crystal & space group & case & functional & result \\
\hline
rhombohedral Ge5Si3 & R3m & +1.2% uniaxial deformation along [11-20] & PET-OMAD-S (machine-learned potential) & energy difference ΔE with respect to the unstrained lattice 1.037 meV/atom; σ_uniaxial (tensile > 0) 1.311 GPa \\
monoclinic Sb3AlNAs3 & Cm & +3% equibiaxial strain in (001), other strain components zero & PBEsol & energy difference ΔE with respect to the unstrained lattice 11.54 meV/atom; mean in-plane normal stress in the tension-positive convention 2.401 GPa \\
tetragonal La2Zn2AsSbO2 & P4mm & +2.4% isotropic strain within the (001) plane & LDA & energy difference ΔE with respect to the unstrained lattice 10.26 meV/atom; mean in-plane normal stress in the tension-positive convention 3.452 GPa \\
rhombohedral Sn4SSe3 & R-3m & -2.4% uniaxial deformation along [1-100] & PBEsol & energy difference ΔE with respect to the unstrained lattice 2.589 meV/atom; σ_uniaxial (tensile > 0) -1.328 GPa \\
orthorhombic Li2GeSe2Te & Imm2 & +3% equibiaxial strain in (001), other strain components zero & PBEsol & energy difference ΔE with respect to the unstrained lattice 9.037 meV/atom; mean in-plane normal stress in the tension-positive convention 1.798 GPa \\
monoclinic Zn2Ge2P3Sb & C2 & uniaxially strained by -3.6% along [010], zero transverse strain & PBEsol & energy difference ΔE with respect to the unstrained lattice 10.14 meV/atom; σ_uniaxial (tensile > 0) -4.253 GPa \\
trigonal B2Al4AsSb5 & P3m1 & under +6.75% shear between [0001] and [1-100] & vdW-DF3-opt1 & energy difference ΔE with respect to the unstrained lattice 10.48 meV/atom; shearing stress (τ) 1.986 GPa \\
monoclinic SrBi2O4 & C2/m & +2% uniaxial deformation along [001] & r²SCAN+rVV10 & energy difference ΔE with respect to the unstrained lattice 0.576 meV/atom; σ_uniaxial (tensile > 0) 0.495 GPa \\
MgO & P3m1 & +1.2% shear strain between [1-100] and [11-20] & PET-OMat-S (machine-learned potential) & energy difference ΔE with respect to the unstrained lattice 0.284 meV/atom; shearing stress (τ) 0.612 GPa \\
tetragonal GeS2 & I-42d & -1.5% isotropic strain within the (001) plane & PET-OMat-S (machine-learned potential) & energy difference ΔE with respect to the unstrained lattice 0.613 meV/atom; mean in-plane normal stress in the tension-positive convention -0.255 GPa \\
BaHfV2O8 & P-3m1 & -1% biaxial strain in the (10-10) plane & LDA & energy difference ΔE with respect to the unstrained lattice 1.115 meV/atom; mean in-plane normal stress in the tension-positive convention -1.136 GPa \\
monoclinic SnGeSi & C2/m & -2.4% equibiaxial strain in (100), other strain components zero & PET-OMAD-S (machine-learned potential) & energy difference ΔE with respect to the unstrained lattice 13.59 meV/atom; mean in-plane normal stress in the tension-positive convention -3.783 GPa \\
stannite Cu2CdSnSe4 & I-42m & -1.2% biaxial strain in the (100) plane & PBEsol & energy difference ΔE with respect to the unstrained lattice 1.289 meV/atom; mean in-plane normal stress in the tension-positive convention -0.729 GPa \\
tetragonal SrCuO2 & - & under +2.25% shear between [110] and [001] & PET-OMAD-S (machine-learned potential) & energy difference ΔE with respect to the unstrained lattice 0.951 meV/atom; shearing stress (τ) 1.081 GPa \\
monoclinic SrCaGe2Se4 & P2/m & +2.4% equibiaxial strain in (001), other strain components zero & r²SCAN+rVV10 & energy difference ΔE with respect to the unstrained lattice 10.76 meV/atom; mean in-plane normal stress in the tension-positive convention 2.699 GPa \\
InGaSTe & P-3m1 & -1.5% biaxial strain in the (0001) plane & LDA & energy difference ΔE with respect to the unstrained lattice 3.220 meV/atom; mean in-plane normal stress in the tension-positive convention -1.325 GPa \\
orthorhombic Mg3ZnSe4 & Amm2 & +2% isotropic strain within the (010) plane & CHGNet 0.3.0 (machine-learned potential) & energy difference ΔE with respect to the unstrained lattice 2.485 meV/atom; mean in-plane normal stress in the tension-positive convention 0.719 GPa \\
tetragonal MgZnSe2 & P-4m2 & +1.5% isotropic strain within the (001) plane & r2SCAN & energy difference ΔE with respect to the unstrained lattice 2.153 meV/atom; mean in-plane normal stress in the tension-positive convention 0.942 GPa \\
zinc-blende ZnS & - & +1% isotropic strain within the (111) plane & PET-OMat-S (machine-learned potential) & energy difference ΔE with respect to the unstrained lattice 1.817 meV/atom; mean in-plane normal stress in the tension-positive convention 1.430 GPa \\
tetragonal Mg2Cd3Se5 & I-4m2 & +1% isotropic strain within the (001) plane & r²SCAN+rVV10 & energy difference ΔE with respect to the unstrained lattice 0.690 meV/atom; mean in-plane normal stress in the tension-positive convention 0.399 GPa \\
macedonite (PbTiO3) & - & +0.75% uniaxial deformation along [110] & SevenNet-l3i5+D3(BJ) (machine-learned potential) & energy difference ΔE with respect to the unstrained lattice 0.337 meV/atom; σ_uniaxial (tensile > 0) 1.137 GPa \\
SnSi7 & Amm2 & +2.25% uniaxial strain along [001] & r2SCAN & energy difference ΔE with respect to the unstrained lattice 4.057 meV/atom; σ_uniaxial (tensile > 0) 2.707 GPa \\
Ba2Nb2O7 & C2/m & -3% uniaxial strain along [010] & MACE-MPA-0 (machine-learned potential) & energy difference ΔE with respect to the unstrained lattice 1.901 meV/atom; σ_uniaxial (tensile > 0) -0.883 GPa \\
Hf2ZrSSe5 & Cm & +1% biaxial strain in the (001) plane & MACE-MPA-0+D3(BJ) (machine-learned potential) & energy difference ΔE with respect to the unstrained lattice 1.920 meV/atom; mean in-plane normal stress in the tension-positive convention 1.263 GPa \\